DFT results

compound & space group & functional & remark & result \\
\hline
ScNiLiAl & F$\bar{4}$3m, #216 & MACE-MPA-0 (machine-learned potential) & - & G$_H$ 57.08 GPa; E$_{Hill}$ 138.8 GPa; elastic stiffness constant C$_{11}$ 141.7 GPa; elastic stiffness constant C$_{12}$ 51.13 GPa; elastic stiffness constant C$_{44}$ 66.67 GPa; isotropic Poisson ratio (VRH) 0.215 \\
MgHg$_4$SeTe$_4$ & Imm2, #44 & PET-OMat-S (machine-learned potential) & - & G$_H$ 13.63 GPa; E$_{Hill}$ 36.11 GPa; isotropic Poisson ratio (VRH) 0.325; longitudinal sound speed in the polycrystalline material 2.790 km/s; polycrystalline transverse sound velocity 1.422 km/s; Debye temperature derived from elastic moduli 145.2 K \\
Ni$_5$SnAs$_2$ & Immm, #71 & MACE-MPA-0 (machine-learned potential) & - & G$_H$ 49.75 GPa; E$_{Hill}$ 132.9 GPa; isotropic Poisson ratio (VRH) 0.336; longitudinal sound speed in the polycrystalline material 4.893 km/s; polycrystalline transverse sound velocity 2.433 km/s; Debye temperature derived from elastic moduli 338.2 K \\
Ti4MoCN2 & P-6m2, no. 187 & GFN1-xTB (tight binding) & - & G$_H$ 81.73 GPa; E$_{Hill}$ 213.9 GPa; elastic stiffness constant C$_{11}$ 287.8 GPa; elastic stiffness constant C$_{12}$ 131.7 GPa; elastic stiffness constant C$_{13}$ 120.3 GPa; elastic stiffness constant C$_{33}$ 360.0 GPa \\
FeCoNi4 & Pmmm & MACE-MPA-0 (machine-learned potential) & - & G$_H$ 98.56 GPa; E$_{Hill}$ 254.2 GPa; isotropic Poisson ratio (VRH) 0.290; longitudinal sound speed in the polycrystalline material 6.191 km/s; polycrystalline transverse sound velocity 3.368 km/s; Debye temperature derived from elastic moduli 500.9 K \\
Ag$_3$Cd & Pm$\bar{3}$m, #221 & PET-OMAD-S (machine-learned potential) & - & G$_H$ 33.88 GPa; E$_{Hill}$ 91.30 GPa; elastic stiffness constant C$_{11}$ 129.7 GPa; elastic stiffness constant C$_{12}$ 84.59 GPa; elastic stiffness constant C$_{44}$ 44.51 GPa; isotropic Poisson ratio (VRH) 0.347 \\
CoRh$_3$Sb$_4$S$_4$ & R3, #146 & PET-OMat-S (machine-learned potential) & - & G$_H$ 71.33 GPa; E$_{Hill}$ 178.7 GPa; elastic stiffness constant C$_{11}$ 211.5 GPa; elastic stiffness constant C$_{12}$ 72.17 GPa; elastic stiffness constant C$_{13}$ 79.10 GPa; elastic stiffness constant C$_{33}$ 199.4 GPa \\
OsSbP & Pmn21 & DFT (PBEsol) & - & G$_H$ 117.3 GPa; E$_{Hill}$ 288.6 GPa; isotropic Poisson ratio (VRH) 0.230; longitudinal sound speed in the polycrystalline material 5.602 km/s; polycrystalline transverse sound velocity 3.316 km/s \\
Zn3SnO & Pm-3m & SevenNet-0 (machine-learned potential) & doubtful: the cell is unstable against strain in DFT & G$_H$ 12.66 GPa; E$_{Hill}$ 35.37 GPa; elastic stiffness constant C$_{11}$ 71.09 GPa; elastic stiffness constant C$_{12}$ 49.87 GPa; elastic stiffness constant C$_{44}$ 14.25 GPa; isotropic Poisson ratio (VRH) 0.397 \\
Zn$_7$Ni & Fm$\bar{3}$m, #225 & SevenNet-0 (machine-learned potential) & - & G$_H$ 9.31 GPa; E$_{Hill}$ 27.08 GPa; elastic stiffness constant C$_{11}$ 117.6 GPa; elastic stiffness constant C$_{12}$ 90.71 GPa; elastic stiffness constant C$_{44}$ 7.24 GPa; isotropic Poisson ratio (VRH) 0.455 \\
InGa4P5 & Cm & MACE-MPA-0 (machine-learned potential) & - & G$_H$ 39.69 GPa; E$_{Hill}$ 101.6 GPa; isotropic Poisson ratio (VRH) 0.280; Vickers hardness predicted by an empirical model 5.993 GPa; longitudinal sound speed in the polycrystalline material 5.603 km/s; polycrystalline transverse sound velocity 3.095 km/s \\
Cd$_3$Hg$_3$SSe$_5$ & P3m1, #156 & Stillinger-Weber (force field) & - & G$_H$ 25.52 GPa; E$_{Hill}$ 66.26 GPa; elastic stiffness constant C$_{11}$ 91.34 GPa; elastic stiffness constant C$_{12}$ 38.86 GPa; elastic stiffness constant C$_{13}$ 34.56 GPa; elastic stiffness constant C$_{33}$ 94.21 GPa \\
In$_2$GaAlP$_4$ & P3m1, #156 & PET-OMAD-S (machine-learned potential) & - & G$_H$ 34.62 GPa; E$_{Hill}$ 89.44 GPa; elastic stiffness constant C$_{11}$ 119.2 GPa; elastic stiffness constant C$_{12}$ 52.64 GPa; elastic stiffness constant C$_{13}$ 38.64 GPa; elastic stiffness constant C$_{33}$ 146.8 GPa \\
Ta$_4$Mo$_3$Ir & Pmmm, #47 & PET-MAD-S 1.6 (machine-learned potential) & - & G$_H$ 93.49 GPa; E$_{Hill}$ 242.2 GPa; isotropic Poisson ratio (VRH) 0.295; longitudinal sound speed in the polycrystalline material 4.612 km/s; polycrystalline transverse sound velocity 2.485 km/s; Debye temperature derived from elastic moduli 324.4 K \\
In5N4P & R3m & PET-MAD-S 1.6 (machine-learned potential) & - & G$_H$ 42.00 GPa; E$_{Hill}$ 112.3 GPa; elastic stiffness constant C$_{11}$ 179.9 GPa; elastic stiffness constant C$_{12}$ 82.78 GPa; elastic stiffness constant C$_{13}$ 73.46 GPa; elastic stiffness constant C$_{33}$ 212.9 GPa \\
Y$_3$Ni$_2$Zn$_3$ & P$\bar{6}$2m, #189 & MACE-MPA-0 (machine-learned potential) & - & G$_H$ 26.70 GPa; E$_{Hill}$ 70.93 GPa; elastic stiffness constant C$_{11}$ 96.32 GPa; elastic stiffness constant C$_{12}$ 55.20 GPa; elastic stiffness constant C$_{13}$ 55.59 GPa; elastic stiffness constant C$_{33}$ 93.50 GPa \\
CsMgIrCl$_6$ & P312, #149 & DFT (r2SCAN) & - & G$_H$ 9.19 GPa; E$_{Hill}$ 24.00 GPa; elastic stiffness constant C$_{11}$ 41.37 GPa; elastic stiffness constant C$_{12}$ 15.44 GPa; elastic stiffness constant C$_{13}$ 12.24 GPa \\
Ti$_2$Co$_2$Ag & P4/mbm, #127 & PET-OMat-S (machine-learned potential) & - & G$_H$ 56.60 GPa; E$_{Hill}$ 150.2 GPa; elastic stiffness constant C$_{11}$ 217.3 GPa; elastic stiffness constant C$_{12}$ 124.7 GPa; elastic stiffness constant C$_{13}$ 94.01 GPa; elastic stiffness constant C$_{33}$ 244.7 GPa \\
AgFe$_2$GaTe$_4$ & P1, #1 & PET-OMat-S (machine-learned potential) & not the ground state & G$_H$ 12.34 GPa; E$_{Hill}$ 33.47 GPa; highest phonon frequency at q = 0 for the cell used in the calculation 199.3 1/cm; energy relative to the I$\bar{4}$2m ordering 7.656 meV atom⁻¹; isotropic Poisson ratio (VRH) 0.356; longitudinal sound speed in the polycrystalline material 3.156 km/s \\
Au$_2$PdSn$_4$ & R$\bar{3}$m, #166 & PET-OMAD-S (machine-learned potential) & - & G$_H$ 17.84 GPa; E$_{Hill}$ 49.97 GPa; elastic stiffness constant C$_{11}$ 105.6 GPa; elastic stiffness constant C$_{12}$ 74.19 GPa; elastic stiffness constant C$_{13}$ 65.67 GPa; elastic stiffness constant C$_{33}$ 130.1 GPa \\
Gd$_2$Si$_2$O$_7$ & C2/m, #12 & DFT (PBEsol) & - & G$_H$ 52.45 GPa; E$_{Hill}$ 139.6 GPa; highest spin moment of any atom 6.789 μ_B; isotropic Poisson ratio (VRH) 0.331; longitudinal sound speed in the polycrystalline material 6.161 km/s; polycrystalline transverse sound velocity 3.100 km/s \\
Ni$_2$PSb$_2$Cl & P2$_1$, #4 & PET-OMat-S (machine-learned potential) & - & G$_H$ 31.58 GPa; E$_{Hill}$ 83.69 GPa; isotropic Poisson ratio (VRH) 0.325; longitudinal sound speed in the polycrystalline material 4.340 km/s; polycrystalline transverse sound velocity 2.210 km/s; Debye temperature derived from elastic moduli 279.9 K \\
Cu$_2$CoAl$_3$ & P4/mmm, #123 & SevenNet-l3i5 (machine-learned potential) & doubtful: it relaxed to a cell whose proportions differ from the given one's by over 8% & G$_H$ 35.74 GPa; E$_{Hill}$ 98.56 GPa; elastic stiffness constant C$_{11}$ 200.4 GPa; elastic stiffness constant C$_{12}$ 125.5 GPa; elastic stiffness constant C$_{13}$ 127.4 GPa; elastic stiffness constant C$_{33}$ 127.6 GPa \\
Na$_3$LiGa$_4$C$_4$ & P$\bar{6}$m2, #187 & PET-OMAD-S (machine-learned potential) & - & G$_H$ 29.25 GPa; E$_{Hill}$ 77.29 GPa; elastic stiffness constant C$_{11}$ 242.5 GPa; elastic stiffness constant C$_{12}$ 97.48 GPa; elastic stiffness constant C$_{13}$ 4.50 GPa; elastic stiffness constant C$_{33}$ 82.02 GPa \\